Calculations on an O atom (neighbours Zn at 1.90 Å (which has 4 O), In at 2.00 Å (3 O), In at 2.07 Å (5 O); 3.54 Å from the defect) at an O vacancy holding one H (charge 0; as H on metal; the missing O was bonded to 1 In and 3 Zn; nearest metals Zn at 1.9 Å, Zn at 2.1 Å, Zn at 2.3 Å, In at 2.5 Å and Ga at 3.7 Å) in amorphous phase of InGaZnO4 (270 K/ps quench) with LAK on r2SCAN geometries (remark: a learned potential made the glass; the structure isn't a minimum in HSE06; this form is never the stable one in HSE06) yield a local s spin magnetization inside the PAW sphere of 0.006 electrons and an atomic p spin population (PAW sphere) of 0.060 electrons.